DFT results

PBE+U run on Mn₂Zn₂Nb₂O₉ in P3̄c1 finished: largest spin moment on one atom = 4.580 μB
PBE+U run on K₃CoV₂O₈ in C2/m finished: largest spin moment on one atom = 3.100 μB